Simulation summary

## Mn3FeNi12 [Cmmm, #65], neutral H interstitial (H_i), 32-atom cell
DFT (PBEsol) results
average DOS within approximately ±0.4 eV of the Fermi level: 0.924 states/eV per atom
spin polarisation in the vicinity of the Fermi level: 2.97 %
net magnetic moment of the simulation cell (spin only): 38.08 μ_B
maximum site-projected spin moment: 3.141 μ_B

## Ti2Ag [I4/mmm, #139], substitutional Cu impurity at the Ag site (CuAg), 1 in 9
r²SCAN+SOC results
average DOS within approximately ±0.4 eV of the Fermi level: 0.721 states/eV per atom

## FeW15B8 [Imm2, #44]
r2SCAN meta-GGA results
average DOS within approximately ±0.4 eV of the Fermi level: 0.477 states/eV per atom
spin polarisation in the vicinity of the Fermi level: -5.78 %
maximum site-projected spin moment: 2.462 μ_B

## YRuAl11 [P-1, #2], neutral Al vacancy (VAl) (next to 8 Al and 2 Ru), 26-atom cell
HSE06 hybrid DFT results
average DOS within approximately ±0.4 eV of the Fermi level: 0.331 states/eV per atom

## InSb2Te4, neutral Te-on-In antisite defect (TeIn) in a sheet, 28-atom cell
HSE06 hybrid DFT results
average DOS within approximately ±0.4 eV of the Fermi level: 0.275 states/eV per atom

## MgZr9In2 [P4/mmm, #123]
r2SCAN meta-GGA results
average DOS within approximately ±0.4 eV of the Fermi level: 0.904 states/eV per atom

## Ta6Mo2W3Co [Immm, #71]
optB88-vdW results
average DOS within approximately ±0.4 eV of the Fermi level: 0.668 states/eV per atom

## V3W2Al [P4/mmm, #123], substitutional Tl impurity at the Al site (Tl_Al), 1 in 4
HSE06 hybrid DFT results
remark: doubtful: the average over energy may be far from the value at the Fermi level itself, and can even change the other way
average DOS within approximately ±0.4 eV of the Fermi level: 0.512 states/eV per atom

## Mg4Pt2Ag [R-3m]
DFT-LDA results
average DOS within approximately ±0.4 eV of the Fermi level: 0.340 states/eV per atom

## ReCr5 [P-1]
DFT (PBEsol) results
average DOS within approximately ±0.4 eV of the Fermi level: 0.971 states/eV per atom
shear modulus (VRH average): 139.3 GPa
Hill-averaged Young's modulus: 362.0 GPa
VRH Poisson's ratio: 0.299
longitudinal sound velocity vl (polycrystalline): 6.810 km/s
transverse acoustic velocity vT in polycrystalline form: 3.647 km/s

## Sr2Ag3GaAl4 [P-4m2, #115], substitutional Zr impurity at the Sr site (ZrSr), 25% Zr
DFT (PBEsol) results
average DOS within approximately ±0.4 eV of the Fermi level: 0.433 states/eV per atom

## Fe11Si5 [Pm-3m, #221], substitutional Li impurity at the Si site (LiSi) (site 2 of 3), 1 in 10
r2SCAN meta-GGA results
average DOS within approximately ±0.4 eV of the Fermi level: 0.692 states/eV per atom
maximum site-projected spin moment: 2.724 μ_B